DFT results

[Ti(C6H5O7)(OH)2(H2O)]− in water, distorted octahedral, singlet, ligand bound by 1 alcohol O and 2 carboxyl O, protonated at carboxyl O; ligand, in any protonation state: citrate by ωB97M-V/SMD//B3LYP-D4 with no outer waters → net atomic charge of titanium from intrinsic atomic orbitals 1.48 e, intrinsic atomic orbital charge on the citrate ligand -1.88 e, net charge on the water ligand from IAO population analysis 0.18 e, IAO group charge averaged over the hydroxide ligands -0.39 e, IAO partial charge of the most positively charged hydrogen atom 0.442 e
[TiF(OH)(H2O)4]2+ (solvent: water), octahedral, spin multiplicity 1 by ωB97M-V/SMD//B3LYP-D4 with no outer waters → net atomic charge of titanium from intrinsic atomic orbitals 1.60 e, q_IAO(F ligand) -0.44 e, ⟨q_IAO⟩ of the H₂O ligands 0.25 e, intrinsic atomic orbital (IAO) charge of the hydroxo ligand -0.15 e, IAO partial charge of the most positively charged hydrogen atom 0.463 e
aqueous species Ti(C2O4)2(OH)2²⁻, distorted octahedral, singlet, ligand bound by 4 carboxyl O; ligand, in any protonation state: oxalate by ωB97M-V/SMD//B3LYP-D4 with no outer waters → net atomic charge of titanium from intrinsic atomic orbitals 1.48 e, mean intrinsic atomic orbital charge per oxalate ligand -1.39 e, IAO group charge averaged over the hydroxide ligands -0.35 e, IAO partial charge of the most positively charged hydrogen atom 0.412 e